First-principles data

herzenbergite (SnS), pressurized to 1.5 GPa; r²SCAN; longest Sn–X distance (X = first-shell neighbor) 2.641 Å; volumetric strain -5.134 %
Sr2PbSnO6 (space group P21/c), at 8 GPa; HSE06; longest Sn–X distance (X = first-shell neighbor) 2.040 Å; volumetric strain -4.798 %
SnSi2Ge3 (space group #8), (001) plane strained biaxially by +2%; r²SCAN; longest Sn–X distance (X = first-shell neighbor) 2.680 Å; strain component in the direction normal to (001) -1.138 %
Sn2GeSi (space group Pmm2), -1.5% uniaxial strain along [010]; r²SCAN; longest Sn–X distance (X = first-shell neighbor) 2.772 Å; average strain perpendicular to the loading direction 0.333 %
Sn2PtS3Se3 (space group Cm), -1% biaxial strain in the (001) plane; r2SCAN+rVV10; longest Sn–X distance (X = first-shell neighbor) 2.685 Å; strain component in the direction normal to (001) 1.204 %
TiZrSnS6 (space group #8), (001) plane strained biaxially by +0.8%; r2SCAN+D3(BJ); longest Sn–X distance (X = first-shell neighbor) 2.642 Å; strain component in the direction normal to (001) -0.504 %
ordered Sn0.25Si0.75 (space group #63), (001) plane strained biaxially by -3%; r²SCAN; longest Sn–X distance (X = first-shell neighbor) 2.640 Å; strain component in the direction normal to (001) 2.209 %
ordered Sn0.125Si0.875 (space group #25), pressurized to 1 GPa; r²SCAN; longest Sn–X distance (X = first-shell neighbor) 2.558 Å; volumetric strain -1.111 %
TiSn2Se6 (space group #12), (001) plane strained biaxially by -2%; r2SCAN+rVV10; longest Sn–X distance (X = first-shell neighbor) 2.761 Å
ordered Sn0.5Si0.125Ge0.375 (space group #8), [001] axis strained uniaxially by +1%; r²SCAN; longest Sn–X distance (X = first-shell neighbor) 2.848 Å; average strain perpendicular to the loading direction -0.201 %
SnSi4C (space group #44), pressurized to 8 GPa; r²SCAN; longest Sn–X distance (X = first-shell neighbor) 2.208 Å; volumetric strain -6.989 %
Sn3Si6C (space group #44), pressurized to 1 GPa; r²SCAN; longest Sn–X distance (X = first-shell neighbor) 2.557 Å; volumetric strain -1.197 %
Ag5Sn (space group C2), -1% biaxial strain in the (100) plane; r²SCAN; longest Sn–X distance (X = first-shell neighbor) 2.986 Å; strain component in the direction normal to (100) 1.319 %
SiSn (space group Cm), at 6 GPa; r²SCAN; longest Sn–X distance (X = first-shell neighbor) 2.749 Å; volumetric strain -7.648 %
ZnCdSn2P2As2 (space group #5), [001] axis strained uniaxially by +2%; r²SCAN; longest Sn–X distance (X = first-shell neighbor) 2.616 Å; average strain perpendicular to the loading direction -0.670 %
SnSTe (space group #12), (100) plane strained biaxially by +0.8%; r2SCAN+rVV10; longest Sn–X distance (X = first-shell neighbor) 2.911 Å; strain component in the direction normal to (100) -0.781 %